First-principles data

We ran transition-state theory on r2SCAN+rVV10 (no better than guessing on published processes) on the initial uptake of tetrakis(tert-butoxo)hafnium with no inhibitor on (2×2) O adlayer at 0.25 ML in the hcp hollows of Ru(0001), against amorphous HfO2 with an OH density of 6.7 nm⁻² (at 10 Pa precursor) (remark: this method missed its lab check on sticking probabilities; first steps on ideal surfaces, not a film's selectivity; one patch of a glass that a learned potential made; this approach missed its lab check on selectivity; uptake on O-covered Ru may be too high) and found that its log10 of the uptake rate on Ru covered with O relative to that on HfO2, 150 °C is 0.0, its log10 of the uptake rate on Ru covered with O relative to that on HfO2, 250 °C is 0.0 and its log10 of the uptake rate on Ru covered with O relative to that on HfO2, 350 °C is 0.0.